Calculated properties

magnesium aluminate spinel (Fd-3m, cubic), cerium atom occupying an aluminum lattice site / hybrid DFT (HSE06) (remark: not checked against measurements) / zero-phonon transition energy for hole capture by the q = 0 defect: 3.83 eV / reorganization energy for hole capture by the q = 0 defect: 1.23 eV / mean phonon energy E_ph for capture of a hole by the 0 charge state: 79 meV / Huang–Rhys factor (lower bound) for hole capture in the 0 charge state: 15.5 / classical energy barrier for hole capture by multiphonon emission at charge 0: 1.38 eV / E_em (radiative h⁺ capture, initial charge 0): 2.60 eV
MgZnSe2 (P-4m2), Ta on Mg's site, an ordered alloy / DD-RSH-CAM / zero-phonon line for electron capture in charge state +2: 2.24 eV / structural relaxation energy after a defect of charge +2 captures an electron: 0.38 eV / mean phonon energy ħω for electron capture at q = +2: 28 meV / Huang–Rhys factor S (lower bound, electron capture, q = +2): 13.5 / classical energy barrier to non-radiative electron capture by the defect in charge state +2: 2.31 eV / peak emission energy E_em for electron capture at charge +2 (if radiative): 1.86 eV